Formula, Symmetry, Case, Method, Remark, Result
V2WSi6, C222, "(001) surface, 12.7 Å film", HISS, doubtful: it includes the strain energy of another functional's geometry, surface energy 1.74 J/m2
Y2PtAg, P4/mmm, "neutral Y-on-Pt antisite, 32-atom cell", PBEsol, -, density of states within about 0.4 eV of the Fermi level 0.749 states/eV per atom
VIr2Zn, P4/mmm, "(110) surface plane, 9.9 Å thick film", r2SCAN, -, calculated band gap 0.00 eV
PdNb2Se6, C2/m, "neutral Nb self-interstitial (Nb_i), 27-atom supercell", LDA, -, density of states within about 0.4 eV of the Fermi level 0.344 states/eV per atom
ordered NbAs0.5P0.5, C2, -, HSE06, doubtful, calculated gap between filled and empty levels 0.297 eV
HfTi2V2N5, I4/mmm, "(001) surface plane, 10.6 Å thick film", r2SCAN+SOC, doubtful: it includes the strain energy of another functional's geometry, surface energy 1.29 J/m2
IrCuAl2, Cmme, "Sb-on-Ir substitution (Sb_Ir), 1 out of 8", PBEsol, -, density of states within about 0.4 eV of the Fermi level 0.295 states/eV per atom
V3S4, P63/m, "O-on-S substitution (O_S) (6-fold site), 1 out of 16", HSE03, -, density of states within about 0.4 eV of the Fermi level 0.335 states/eV per atom
Al3P2As, P3m1, "neutral As vacancy (V_As), 24-atom simulation cell, with respect to the elemental phases", PBEsol, doubtful, defect formation energy 3.71 eV
TiTaCo2Al2Ni2, Cm, -, PBEsol, -, mean distance from Al to its 12 nearest neighbours 2.637 Å; mean distance from Ni to its 12 nearest neighbours 2.625 Å
La8AgCu2, C2/m, "(110) surface plane, 14.8 Å thick film", HISS, -, calculated band gap 0.00 eV
TiCu2Al, P2/m, "neutral Ti antisite on the Al site (Ti_Al), 36-atom supercell", HSE06, -, density of states within about 0.4 eV of the Fermi level 0.569 states/eV per atom
LaRh2Si2N, I4/mmm, "(100) surface plane, 6.0 Å thick film", WC, doubtful: it includes the strain energy of another functional's geometry, surface energy 2.03 J/m2
Rh3Co4, R-3m, "(11-20) surface plane, 6.5 Å thick film", r2SCAN+rVV10, -, density of states within about 0.2 eV of the Fermi level 0.870 states/eV per atom; largest spin moment on one atom 2.217 μB
YCu4Zn2, I4/mmm, "neutral Y antisite on the Cu site (Y_Cu), 28-atom supercell", r2SCAN, -, density of states within about 0.4 eV of the Fermi level 0.377 states/eV per atom
Ta4Pt, P-1, -, PBEsol, -, density of states within about 0.4 eV of the Fermi level 0.763 states/eV per atom; shear modulus (Hill average) 82.63 GPa; Young's modulus (Hill average) 221.4 GPa; Poisson's ratio (Hill average) 0.340; longitudinal speed of sound in a polycrystal 4.363 km/s; transverse speed of sound in a polycrystal 2.149 km/s
MgAg5Ga6, C2/m, "(010) surface, 8.8 Å film", LDA, doubtful: it includes the strain energy of another functional's geometry, surface energy 0.93 J/m2
SrCa5S6, C2/m, "Bi substituting for S (site 1 of 2), 1 in 18", SCAN+rVV10, -, net spin moment of the cell 1 μB
Zn2Si2As3P, C2, -, PET-OMAD-S (machine-learned potential), -, volume 20.7 Å³/atom
ordered Sn0.1Si0.4Ge0.5, R3m, "neutral Li at an interstitial site (Li_i), 30-atom supercell", HISS, doubtful, density of states within about 0.4 eV of the Fermi level 0.181 states/eV per atom
MgCd5S2Te4, Cm, "neutral S vacancy (V_S) (next to 2 Cd and 2 Mg), 24-atom simulation cell, with respect to the elemental phases", r2SCAN, -, defect formation energy 3.47 eV
L12 Ni3Ge, -, "Si-on-Ni substitution (Si_Ni), 1 out of 24", PBEsol, -, density of states within about 0.4 eV of the Fermi level 0.568 states/eV per atom
PdNi2Ge4, R-3m, "neutral Ge vacancy (V_Ge) (6-fold site), 28-atom simulation cell, with respect to the elemental phases", PBEsol, -, defect formation energy 2.05 eV
ScSbSeTe2, P1, "neutral Sc vacancy (site 3 of 3), 30-atom cell", vdW-DF-cx, -, calculated gap between filled and empty levels 0.000 eV